PBEsol gives AcNpO4 in P21/c a calculated bandgap of 0.08 eV.
r2SCAN+rVV10 predicts that Zr₂Te₃I in P2₁/m, #11 has a calculated bandgap of 0.00 eV.
r2SCAN+rVV10 predicts that Ru₄YP₁₂ in Im-3, #204 has a calculated bandgap of 0.00 eV. In the lab, it shows a band gap of 0 eV (filled skutterudite, a metal, no gap).
HSE06 gives ScNa₃I₂Br₄ in P2₁/c, #14 a calculated bandgap of 3.99 eV.
HSE06 predicts that B3 beryllium selenide has a calculated bandgap of 3.49 eV. In experiments on it, the band gap is 4.0 eV.
r2SCAN+rVV10 predicts that AlFeBaSe₄ in P1, #1 has a calculated bandgap of 1.35 eV.
HSE06+D3 gives N₃S₃Cl₃ in R3m, #160 a calculated bandgap of 4.25 eV.
HSE06 gives Al₃Bi₄I₁₃ in Cm, #8 a calculated bandgap of 1.84 eV.
r2SCAN+rVV10 gives SrKI₃ in Cmcm, #63 a calculated bandgap of 4.14 eV.
HSE06 predicts that BeLiBN₂ in P2/m, #10 has a calculated bandgap of 3.51 eV.
HSE06 predicts that LuKO₂ in R-3m, #166 has a calculated bandgap of 5.55 eV.
r²SCAN predicts that BaCaPb in Pnma has a calculated bandgap of 0.52 eV.